Computed values

When a surface Ru atom (bonded to 2 H and 9 Ru, and to Cl of the adsorbate; level with the adsorbate-free surface's top heavy atom; one of 3 alike) beside reacted Cl2 (split into 2 × Cl (on Ru)) on 1 ML H(fcc)/Ru(0001) (adsorbate coverage of 0.99 per nm²) is calculated with RPBE ΔSCF on r2SCAN+rVV10 geometries (remark: other products may be lower), the Ru 3d5/2 core-electron binding energy (CEBE) from EF on a scale anchored to one measured line is 279.88 eV and the Ru 3d5/2 BE shift from the substrate signal is -0.11 eV.